First-principles data

1. surface-fluorinated (-111)-oriented monoclinic HfO2 (fluorine areal density 18.3 nm⁻²), C atom (bonded to 3 H and Si; one of 3 alike) of intact adsorbed SiMe3(OMe), coverage 0.76 per nm²: r2SCAN on r2SCAN+rVV10 geometries (remark: the surface is metastable, as it has a lower form; a bond of the surface opens) Q_Bader of C (ground state) -0.79 e, C Bader charge (core-hole state, incl. hole charge) -1.40 e, change in adsorbate Bader electron population from the ground state to the core-hole state (overestimates electron transfer) 0.06, range (max − min) of C 1s shifts over like atoms in the initial-state approximation 0.45 eV
2. parallel GaSe homobilayer undergoing a sliding-induced stacking transition from AbbA BccB to AbbA CaaC, under a vertical pressure of 2 GPa, sites lettered from the bottom, anions in capitals: r2SCAN+rVV10 (remark: this method missed its lab check) shear domain wall width (Frenkel-Kontorova model) 3.06 nm